First-principles data

HSE06 run on monoclinic InGaZnO4 (IGZO) (space group P2/m), (Sn_In + V_Ga) complex, Ga and Zn ordered in rows, charge -1, spin 1/2, on the In site with 6 O at a mean 2.19 Å, about C1 symmetry, nucleus: Zn with 4 O at 1.95 to 2.01 Å, 1.98 Å from the atom with the most spin (remark: the isotropic part lacks core polarization) finished: ⁶⁷Zn HFC tensor eigenvalue of least magnitude = -14.2 MHz, ⁶⁷Zn HFC tensor eigenvalue of intermediate magnitude = -17.3 MHz, ⁶⁷Zn principal hyperfine coupling constant (largest in magnitude) = -21.1 MHz
HSE06 run on wurtzite zinc oxide, (Cu_Zn + V_Zn) complex, charge 0, spin 3/2, about C1 symmetry, nucleus: Zn with 4 O at 1.94 to 2.00 Å, 5.63 Å from the atom with the most spin (remark: sensitive to the k-mesh; the isotropic part lacks core polarization) finished: ⁶⁷Zn HFC tensor eigenvalue of least magnitude = -5.21 MHz, ⁶⁷Zn HFC tensor eigenvalue of intermediate magnitude = -5.66 MHz, ⁶⁷Zn principal hyperfine coupling constant (largest in magnitude) = -7.10 MHz